formula	system	method	remark	result
Nb at the Mo(110)/TiN(001) coincidence interface	Γ = 1/0.84 atoms/nm², 12:10 interface supercell, twisted by 26.2°, TiN lattice strained -1.9% and -4.1%	PBEsol	not checked against measurements; an idealized interface, with no sites tried inside the TiN	segregation energy from a substitutional site in bulk Mo (negative if bound) (most stable site) -0.24 eV
sulfur at the Σ13 (431)[1̄11] symmetric tilt boundary of body-centered cubic Mo	substitutional at the most compressed Mo site, one solute per 1.01 nm²	r2SCAN	this method missed its lab check	segregation energy from a substitutional site in bulk Mo (negative if bound) -1.94 eV